Computed values

sodium aluminum tin oxide (NaAlSn2O6) (R3) | GGA-PBEsol | Debye temperature (elastic) 569.0 K
zirconium tin oxide (ZrSn3O8) (Pmmm) | r²SCAN | Debye temperature (elastic) 559.8 K
ZnTaVO6 (P1) | MACE-MPA-0 (machine-learned potential) | Debye temperature (elastic) 304.6 K
rubidium yttrium scandium sulfide (Rb2YScS4) (P-3m1) | GGA-PBEsol | Debye temperature (elastic) 324.0 K
Rb4Pt2S2TeSe (Cm) | r²SCAN | Debye temperature (elastic) 173.4 K
Hf2CuSn (P4/mmm) | GGA-PBEsol | Debye temperature (elastic) 250.9 K
La3SbAs2 (Immm) | HSE | Debye temperature (elastic) 269.8 K
K2Mg2SbP (P21/m), 2 + 2 superlattice | GGA-PBEsol | Debye temperature (elastic) 267.6 K